At the PBEsol+DMFT level, Ni3N [P6322] shows a largest local d moment surviving at long times in the paramagnet of 0.101 μB, a highest instantaneous on-site magnetic moment of the d electrons of 1.073 μB and a quasiparticle mass enhancement of 1.544.